DFT results

compound & symmetry & system & theory & DOS within ~0.2 eV of E$_F$ [states/eV per atom] \\
\hline
AuAl & P6$_3$/mcm & (0001) slab, 9.5 Å thick & DFT (LDA) & 0.298 \\
Zr$_4$N & Cmce & (110) slab, 11.1 Å thick & r2SCAN+rVV10 & 0.886 \\
RuNi$_2$Cu$_2$ & R$\bar{3}$m & (11$\bar{2}$0) slab, 7.7 Å thick & DFT-PBEsol & 1.212 \\
Zr$_3$Ti$_2$Ag & P4/mmm & - & WC & 1.224 \\